Computed values

| formula | case | functional | remark | result |
|---|---|---|---|---|
| La on Si's site in a stack of amorphous SiO2 between Ru(0001) electrodes with 1.1 more O per nm² | 8.6 Å from the electrode's outer plane at interface 1, in the amorphous SiO2, at a site bonded to 4 O, 10.5×10¹³ per cm² | LAK | one site in one model | defect charge state in electronic equilibrium with the electrode -1 e; change in the electrode's Bader electron count caused by the defect -0.56; Bader charge on La 2.22 e |
| F-for-O substitution in a monoclinic HfO2(010) stack with TiN(001) electrodes on both sides | monoclinic HfO2 region, 7.3 Å away from the last atomic plane of the electrode at interface 1, bonded to 3×Hf, 9.4×10¹³ cm⁻² | LAK | one site in one model | defect charge state in electronic equilibrium with the electrode 1 e; change in the electrode's Bader electron count caused by the defect 0.44; Bader charge on F -0.82 e |